Calculated properties

At the PBEsol level, tetragonal MgNa₂SnS₄ in I4̄ shows a hole effective mass m_h* harmonically averaged over directions of 0.722 m_0, a shear modulus (VRH average) of 7.55 GPa, a Hill-averaged Young's modulus of 20.59 GPa, an elastic modulus C11 of 61.53 GPa and an elastic modulus C12 of 25.45 GPa.
According to SOGGA, tetragonal ZrRu₅Si₄ in P4/mmm has a DOS within ~0.2 eV of E_F of 0.382 states/eV per atom.